{"formula": "Sb2AsS2", "sg": "C2/m", "measured": "density 5.21 g/cm³ (pääkkönenite, X-ray density)", "xc": "optB86b-vdW", "density [g/cm³]": 5.23, "energy above competing phases [meV/atom]": 1}
{"formula": "ordered PtSe0.5S1.5", "sg": "R-3m", "xc": "r²SCAN+rVV10", "density [g/cm³]": 7.60, "energy above competing phases [meV/atom]": 12, "cohesive energy [eV/atom]": 4.46}